Simulation summary

compound, symmetry, system, functional, result
BaAu6Si8, R-3, "neutral Au vacancy, 30-atom cell", PBEsol, density of states within about 0.4 eV of the Fermi level 0.367 states/eV per atom
tetragonal RhZn8 intermetallic, I4/mmm, "(100) surface, 8.2 Å film", r2SCAN, work function 3.94 eV
orthorhombic CsNa2Bi intermetallic, Pmmn, "neutral Cs vacancy defect, 32-atom cell", HSE06, computed widest gap near the Fermi level 0.508 eV; computed gap between filled and empty levels 0.000 eV
moncheite (platinum ditelluride), -, "Zn replacing Pt, 1 in 9", r²SCAN+SOC, density of states within about 0.4 eV of the Fermi level 0.382 states/eV per atom